With RPBE//rev-vdW-DF2, we obtain for CH₃CH₂C(C)(O)CHCC(ads) → CH₃CH₂C(C)O(ads) + CHCC(ads) on Ru(10-15) (remark: not checked against measurements) a ΔEr (each adsorbed species calculated separately) of -0.51 eV. Calculations on Ti(NH₃)I₂(ads) → Ti(NH₃)I(ads) + I(ads) on TiN(100) with mixed N/Ti termination with optB88-vdW//rev-vdW-DF2 (remark: this method puts whole depositions too far uphill) yield a ΔEr (each adsorbed species calculated separately) of 0.83 eV. With r2SCAN+rVV10, we obtain for the reaction O-H* + O-Hf(NMe2)3* → (O)2Hf(NMe2)2* + HNMe2 (later ligand exchange; following O-H* + Hf(NMe2)4 → O-Hf(NMe2)3* + HNMe2; the grafted Hf is bonded to two O and one OH of the surface) on hydroxylated monoclinic-phase HfO₂ (001), bridging OH site density 7.6 per nm² (periodic surface cell, 1.06 nm²) (remark: not checked against measurements) a ΔE to the non-interacting products (reaction energy) of 0.56 eV, a ΔE_rxn (adsorbed products, before desorption) of -0.70 eV and a desorption energy of the gas-phase product of 1.27 eV. Calculations on the decomposition of adsorbed acetylacetonate to CH₃CCHC(CH₃)O* and O* over Mo(110) (acac: acetylacetonate) with r2SCAN+rVV10//rev-vdW-DF2 (remark: not checked against measurements) yield a ΔEr (each adsorbed species calculated separately) of -1.87 eV.